Simulation summary

YSi₂ (yttrium disilicide) (space group P6/mmm, hexagonal), Ru_Si, 1 of 16 replaced | WC | average DOS within approximately ±0.4 eV of the Fermi level: 0.425 states/eV per atom